Crystal & Space group & Theory & ε$_{∞}$ (r2SCAN) \\
\hline
sulvanite-type Cu$_{3}$TaS$_{4}$ & - & r²SCAN & 5.74 \\
Hg4CdO5 & Imm2 & r²SCAN & 5.75 \\
cubic Ca$_{3}$BiI$_{3}$ & Pm$\bar{3}$m, #221 & r²SCAN & 5.60 \\
orthorhombic Cs$_{2}$PbTa$_{2}$O$_{7}$ & Imm2, #44 & r²SCAN & 4.28 \\
monoclinic Si$_{3}$ON$_{3}$H & Pm, #6 & r²SCAN & 2.84 \\
rhombohedral Ba$_{2}$NBr & R$\bar{3}$m, #166 & r²SCAN & 4.98 \\
orthorhombic Ca$_{2}$(BH$_{4}$)$_{3}$Cl & C222$_{1}$, #20 & r²SCAN & 2.77 \\
orthorhombic RbNi(SeH)Se & Fmm2, #42 & r²SCAN & 7.13 \\